DFT results

Task: estimate the r2SCAN on r2SCAN+rVV10 geometries result for a Cl atom (in C3H7Cl2Si; bonded to Si, and to Zr of the surface; Cl-Si 2.25 Å, Cl-surface Zr 2.73 Å) of reacted Si(nPr)Cl3 (split into C3H7Cl2Si (on O and Zr) and Cl (on Zr)) on OH-terminated m-ZrO2(-111) (4.5 bridging OH nm⁻²) (adsorbed at an areal density of 0.75/nm²) (remark: other products may be lower).
Answer: initial-state Bader charge of Cl (no core hole) -0.74 e, net Bader charge of the core-ionized chlorine atom, core-hole charge included -0.02 e and Bader electrons gained by the adsorbate upon core-hole creation (overestimates the charge transfer) 0.17

Q: What does r2SCAN give for a Σ = 13 (320)[001] symmetrical tilt grain boundary decorated with silicon in face-centred cubic Cu (on Cu sites, solute coverage 4.34 atoms/nm²)?
A: The shortest silicon-copper distance is 2.25 angstrom, the Bader partial charge on the Si solute is 0.20 e and the change in grain boundary normal expansion with respect to the clean boundary is 0.00 angstrom.

Q: What does ωB97M-V//ωB97X-D3(BJ) give for the gas-phase dissociative ionization e⁻ + Mo(C4H6)(CO)4 → Mo(CO)4 + 1,3-C4H6⁺ + 2 e⁻ (ligand: butadiene) (remark: not checked against measurements)?
A: The 0 K thermochemical limit for the reaction is 10.89 eV.

Task: estimate the r2SCAN-D4/SMD//B3LYP-D4 result for OH⁻ attack on Si(SiH3)3–F (molecular model of silicon after a halogen etch) in water with rupture of the Si–F bond (1 further explicit water, etchant at 1 mol/L, associative path) (remark: this method missed its lab check; with so few waters the separated reactants lie too high, so the etchant seems too reactive).
Answer: Gibbs energy change ΔG for forming the prereaction complex from the separated reactants at 25 °C 24.7 kJ mol⁻¹, Gibbs free energy of the intermediate (adduct) relative to the separated reactants at 25 °C -37.1 kJ mol⁻¹, Gibbs free energy of TS2 (Si–F bond cleavage) relative to the separated reactants at 25 °C -35.3 kJ mol⁻¹ and Gibbs free energy of the product complex relative to the separated reactants at 25 °C -56.5 kJ mol⁻¹

Task: estimate the PBE0-D3(BJ)//ωB97X-D3(BJ) result for the gas-phase dissociative ionization e⁻ + ZrCp(OH) → Zr(OH)⁺ + Cp + 2 e⁻ (remark: not checked against measurements).
Answer: 0 K thermochemical limit for the reaction 10.73 eV

Task: estimate the r2SCAN on r2SCAN+rVV10 geometries result for a surface Si atom (bonded to 3 Co and 3 Si, and to C of the adsorbate; level with the adsorbate-free surface's top heavy atom) beside reacted AlMe2Cl (split into CH3AlCl (on Co and Si) and CH3 (on Si)) on adsorbate-free CoSi2(111) cut to expose an intact Si-Co-Si sandwich layer (adsorbed at an areal density of 0.91/nm²) (remark: other products may be lower).
Answer: initial-state Bader charge of Si (no core hole) 1.07 e and net Bader charge of the core-ionized silicon atom, core-hole charge included 0.02 e

Task: estimate the HSE06 on r2SCAN geometries result for a Zn atom (bonded to 4 O; 3.94 Å from the defect) at interstitial H (charge -1; as a hydroxyl; nearest metals Ga at 2.4 Å, Zn at 2.6 Å, In at 2.6 Å, Ga at 3.0 Å and Ga at 3.1 Å) in InGaZnO4 (amorphous, low density, 4.75 g/cm³) (remark: such values missed their lab check; a learned potential made the glass; metals trap two of the electrons, and in HSE06 such forms are almost never as stable as charge +1; includes a lasting rearrangement of the glass).
Answer: electric quadrupole interaction constant C_Q(⁶⁷Zn) 23.5 MHz

Q: What does HSE06-D3//r2SCAN+rVV10 give for HNO3 on the hydroxylated (0001) face of alpha-phase Al2O3 bearing 15.3 bridging OH nm⁻² (0.73 intact molecules per nm²) (remark: not checked against measurements)?
A: The adsorption energy, defined as E(adsorbate/surface) − E(surface) − E(free adsorbate) is -1.05 eV.

Task: estimate the r2SCAN+rVV10 result for sulfur-substituted ZnO in the wurtzite structure at an anion-site concentration of 2.08% (Zn48O47S supercell, cell shape and volume relaxed to zero stress) (remark: not checked against measurements).
Answer: thickness coupling coefficient kt² 8.3 %

Q: What does CCSD(T)//ωB97X-D3(BJ) give for the gas-phase dissociative ionization e⁻ + Pd(allyl)F → PdF + allyl⁺ + 2 e⁻ (remark: not checked against measurements)?
A: The 0 K thermochemical limit for the reaction is 11.16 eV.

Q: What does PW6B95-D3(BJ)//ωB97X-D3(BJ) give for the ligand-exchange pathway from Si(CH3)4 + Si2H6 to SiH(CH3)3 + CH3SiH2SiH3 in the gas phase (remark: not checked against measurements)?
A: The enthalpy barrier at 298 K with respect to the free reactants on the singlet potential energy surface is 281.4 kJ mol⁻¹.

Task: estimate the r2SCAN+rVV10 result for the reaction Si-H* + Zr(NMe2)4 → Si-Zr(NMe2)3* + HNMe2 (ligand exchange on a hydrogen-ended surface) on H-passivated Si(100)-(2×1), each dimer atom bonded to one H (lateral cell area of 1.18 nm²) (remark: not checked against measurements).
Answer: activation energy with respect to the adsorbed reactant 0.48 eV, energy of the transition state above the separated reactants -0.19 eV, reverse reaction barrier relative to the adsorbed product state 0.57 eV and overall barrier height, largest energy difference between any state and a later, higher one, counting desorption 0.52 eV